Computed values

AgIrMg<sub>2</sub> in #225 | r2SCAN meta-GGA | ε<sub>1</sub> at 633 nm -13 | imaginary permittivity ε″ at 633 nm 14
Ce5Sb3 in P63/mcm | r2SCAN+rVV10 | D(E<sub>F</sub>) 0.58 per eV per atom
BeSe in #129 | r2SCAN+rVV10 | Bader partial charge averaged over Be sites 1.64 e | Bader partial charge averaged over Se sites -1.64 e
Bi<sub>2</sub>Na<sub>3</sub>PuTe<sub>6</sub> in #12 | r2SCAN+rVV10 shifted to the HSE06 gap | long-wavelength refractive index 2.95 | ε<sub>∞</sub> 8.69 | RI at 589 nm 3.34 | optical anisotropy Δn in the long-wavelength limit 0.222 | Δn at 589 nm 0.366 | lowest photon energy with direct absorption coefficient α<sub>dir</sub> ≥ 1 μm⁻¹ 2.18 eV
Au<sub>2</sub>Pd<sub>4</sub>Ti in #12 | r2SCAN meta-GGA | shear elastic modulus 49.9 GPa | Young's modulus E 137 GPa | Poisson ratio 0.37 | ρ 13.2 g/cm³ | K 176 GPa | universal anisotropy index A^U 1.2
RbMnBr2Cl in R-3m | r2SCAN+U+rVV10 | basal-plane hole effective mass 2.2 m0
Ba<sub>2</sub>Ca<sub>3</sub>Si<sub>4</sub> in #12 | r2SCAN meta-GGA | minimum Si–Si interatomic distance 2.43 Å | closest Ca–Si contact distance 3.01 Å | closest Ba–Si contact distance 3.43 Å
BaAu2SiTe4 in I-42m | r2SCAN+rVV10 | wavelength of the reflectance dip 400 nm | R at the reflectance dip 33 %